hybrid DFT (HSE06) run on Mo2Ru3Ni (P3m1) (remark: doubtful: it includes the strain energy of another functional's geometry) finished: formation energy = 0.2 eV/atom
r2SCAN+D3(BJ) run on In2Ga2BAs5 (R3m, no. 160) (remark: doubtful: it includes the strain energy of another functional's geometry) finished: formation energy = -0.1 eV/atom
DFT (r2SCAN) run on ordered Y2ZrAs2.5P0.5 (Cm, no. 8) finished: formation energy = -1.7 eV/atom
SevenNet-l3i5 (machine-learned potential) run on Mg2Pd5Au5 (C2/m, no. 12) finished: formation energy = -0.4 eV/atom
MACE-MPA-0 (machine-learned potential) run on V2Co (I4/mcm, no. 140) finished: formation energy = -0.1 eV/atom
hybrid DFT (HSE06) run on ordered Zr3Al0.5Ga0.5Se (Amm2, no. 38) finished: formation energy = -0.8 eV/atom
r2SCAN+rVV10 run on ordered K0.8Na0.2At (R-3m, no. 166) finished: formation energy = -1.6 eV/atom
DFT (LDA) run on Co4NiAl3 (Cmmm) (remark: doubtful: it includes the strain energy of another functional's geometry) finished: formation energy = -0.4 eV/atom
hybrid DFT (HSE06) run on BaGa4Al3 (P4/mmm, no. 123) finished: formation energy = -0.2 eV/atom
DFT (PBEsol) run on ordered IrIn0.2Ga0.8 (P4/mmm, no. 123) finished: formation energy = -0.3 eV/atom
DFT (r2SCAN) run on SrCuCo2F8 (Cmmm) finished: formation energy = -2.6 eV/atom
DFT (r2SCAN) run on ordered Li2ZnSi0.5Ge0.5S4 (C2, no. 5) (remark: doubtful: it includes the strain energy of another functional's geometry) finished: formation energy = -1.1 eV/atom
SCAN run on AgBr3 (R-3m, no. 166) (remark: doubtful: it includes the strain energy of another functional's geometry) finished: formation energy = -0.4 eV/atom
rev-vdW-DF2 run on ordered In0.5Al0.5Se0.75Te0.25 (Pm, no. 6) finished: formation energy = -0.5 eV/atom
DFT (r2SCAN) run on Cu7Al6 (R-3m, no. 166) finished: formation energy = -0.2 eV/atom
SevenNet-l3i5 (machine-learned potential) run on NaSrBO3 (C2/m, no. 12) finished: formation energy = -2.5 eV/atom
RPA@r2SCAN run on CoPtB2 (C2/m, no. 12) finished: formation energy = 0.0 eV/atom
hybrid DFT (HSE06) run on SrSO2 (Aea2, no. 41) (remark: doubtful: it includes the strain energy of another functional's geometry) finished: formation energy = -1.9 eV/atom
DFT (r2SCAN) run on Nb8Rh (I4/mmm, no. 139) finished: formation energy = -0.2 eV/atom
hybrid DFT (HSE06) run on SrLaAgSTe2 (Cmcm, no. 63) finished: formation energy = -1.6 eV/atom
MS-PBEl run on Ba4Mg4Bi2SbAsH4 (Pm, no. 6) finished: formation energy = -0.7 eV/atom
DFT (r2SCAN) run on GeP2 (Pa-3, no. 205) (remark: doubtful) finished: formation energy = 0.1 eV/atom
DFT (PBEsol) run on Sc2Cu2In (P4/mbm, no. 127) finished: formation energy = -0.4 eV/atom
MACE-MPA-0 (machine-learned potential) run on MgAl2GeO6 (C2/c) finished: formation energy = -2.6 eV/atom